DFT results

According to DFT-HSE06, Na4NH2(NH2) (Cm) has a calculated least direct gap of 2.23 eV.
According to DFT-HSE06, HgCsCl<sub>3</sub> (I4/mcm) has a calculated least direct gap of 1.49 eV.
According to DFT-HSE06, Tl2HfCl6 (Fm-3m) has a calculated least direct gap of 5.25 eV.
At the DFT-HSE06 level, CrVO4-type iron phosphate shows a calculated least direct gap of 3.45 eV and a density of 3.84 g/cm³. In experiments on FePO4 (Cmcm), the density is 3.86 g/cm³ (ε, orthorhombic, CrVO4 type, 298 K, average of several determinations, X-ray crystal structure).